Zr3Ge (P42/n), Be_i / r²SCAN / binding energy of one added Be atom: -0.94 eV / volume that one added Be atom takes up: 10.6 Å³ / change of the cell's net moment with one Be atom added: 0.00 μB
Hf2TaC3 (Pnma), Be_i / r²SCAN / binding energy of one added Be atom: -3.14 eV / volume that one added Be atom takes up: 8.7 Å³ / change of the cell's net moment with one Be atom added: 0.00 μB
HfZr5N4 (C2/m), Be_i / r²SCAN / binding energy of one added Be atom: -0.58 eV / volume that one added Be atom takes up: 9.1 Å³ / change of the cell's net moment with one Be atom added: 0.00 μB
Ba4AlSi3 (Pmm2), Be_i / r²SCAN / binding energy of one added Be atom: -1.31 eV / volume that one added Be atom takes up: 7.0 Å³ / change of the cell's net moment with one Be atom added: -5.13 μB
Ti8GeSi7 (P-1), Be_i / r²SCAN / binding energy of one added Be atom: -1.90 eV / volume that one added Be atom takes up: 8.0 Å³ / change of the cell's net moment with one Be atom added: 0.00 μB
MoRu3 (P-6m2), interstitial Be / r²SCAN / binding energy of one added Be atom: -1.81 eV / volume that one added Be atom takes up: 9.5 Å³ / change of the cell's net moment with one Be atom added: 0.00 μB
Sc3MoN4 (P2/c), Be_i / r²SCAN / binding energy of one added Be atom: -2.83 eV / volume that one added Be atom takes up: 8.4 Å³ / change of the cell's net moment with one Be atom added: 1.99 μB
Ti4Ge3Si (P21/m), Be_i / r²SCAN / binding energy of one added Be atom: -1.81 eV / volume that one added Be atom takes up: 8.5 Å³ / change of the cell's net moment with one Be atom added: 0.00 μB
Y3IrO (Cmcm), Be_i / r²SCAN / binding energy of one added Be atom: -1.10 eV / volume that one added Be atom takes up: 13.8 Å³ / change of the cell's net moment with one Be atom added: 0.00 μB
TaRu3 (P-6m2), interstitial Be / r²SCAN (remark: with the framework broken) / binding energy of one added Be atom: -1.22 eV
Zr3GaO (Cmcm), Be_i / r²SCAN / binding energy of one added Be atom: -2.29 eV / volume that one added Be atom takes up: 12.4 Å³ / change of the cell's net moment with one Be atom added: 0.00 μB
Cr3Si-type Nb3Si, Be_i / LDA / binding energy of one added Be atom: -1.96 eV / volume that one added Be atom takes up: 12.1 Å³ / change of the cell's net moment with one Be atom added: 0.00 μB
Pt7Au (Fm-3m), Be_i / r²SCAN (remark: sensitive to the k-mesh) / binding energy of one added Be atom: 0.35 eV
MnFeCo6 (Amm2), Be_i / r²SCAN / binding energy of one added Be atom: -2.45 eV / volume that one added Be atom takes up: 10.7 Å³ / change of the cell's net moment with one Be atom added: -0.66 μB
Ti4C3N (Pm-3m), Be_i / r²SCAN / binding energy of one added Be atom: -2.82 eV / volume that one added Be atom takes up: 8.3 Å³ / change of the cell's net moment with one Be atom added: 0.00 μB
SrLaGa4 (P6/mmm), Be_i / r²SCAN / binding energy of one added Be atom: -1.43 eV / volume that one added Be atom takes up: 7.4 Å³ / change of the cell's net moment with one Be atom added: 0.00 μB